Calculated properties

We ran SG4 on orthorhombic Pd8AuSn2 (001) in #71 (film thickness 6.0 Å) and found that its mean density of states in a window of roughly ±0.2 eV centred on EF is 0.944 states/eV per atom.
When hexagonal ScMoC2 (11-20) in #194 (film thickness 6.2 Å) is calculated with r2SCAN+rVV10, the mean density of states in a window of roughly ±0.2 eV centred on EF is 0.538 states/eV per atom.
We ran r2SCAN meta-GGA on tetragonal HfTiZnGa in #119 and found that its mean density of states in a window of roughly ±0.2 eV centred on EF is 0.734 states/eV per atom and its average Fermi velocity is 3.436 10⁵ m/s.
When tetragonal Y2CuGa (110) in #123 (film thickness 4.9 Å) is calculated with HSE06 hybrid DFT, the mean density of states in a window of roughly ±0.2 eV centred on EF is 0.922 states/eV per atom.
When the (001) surface of CaCuP2 in Cmcm (12.8 Å film) is calculated with r2SCAN meta-GGA (remark: doubtful: the cells may differ in a second way, such as a distortion that only some of them made, so their differences needn't come from the stated change), the mean density of states in a window of roughly ±0.2 eV centred on EF is 0.178 states/eV per atom.
We ran optB88-vdW on the (11-20) surface of IrRhCoCu in P3m1 (5.3 Å film) and found that its mean density of states in a window of roughly ±0.2 eV centred on EF is 1.383 states/eV per atom, its spin polarization around the Fermi energy is -13.54 % and its largest on-site spin moment is 1.844 μB.
We ran PBEsol+D4 on a (010)-oriented film of Ga (roughly 12 Å in thickness, outermost Ga sites occupied by Al) (remark: doubtful) and found that its mean density of states in a window of roughly ±0.2 eV centred on EF is 0.408 states/eV per atom.
We ran AM05 on Mg2Y3In in P4/mmm and found that its mean density of states in a window of roughly ±0.2 eV centred on EF is 1.036 states/eV per atom.
We ran DFT (PBEsol) on a (101)-oriented film of Pd4Ag3 (approx. thickness: 8 Å, orientation: {771} (parent cubic basis), substitution: Mg for outermost Ag) and found that its mean density of states in a window of roughly ±0.2 eV centred on EF is 0.848 states/eV per atom.
We ran HSE06 hybrid DFT on a (110) film of V2MoMn (about 8 Å thick, with Co for the outermost Mn) (remark: doubtful) and found that its mean density of states in a window of roughly ±0.2 eV centred on EF is 0.628 states/eV per atom.
When a (101) film of Ti2Ni (about 14 Å thick ({310} on the underlying cubic axes), with Sc for the outermost Ti) is calculated with DFT (PBEsol), the mean density of states in a window of roughly ±0.2 eV centred on EF is 0.931 states/eV per atom.
When monoclinic NbVSb4 (010) in #8 (film thickness 7.2 Å) is calculated with vdW-DF2, the mean density of states in a window of roughly ±0.2 eV centred on EF is 0.636 states/eV per atom.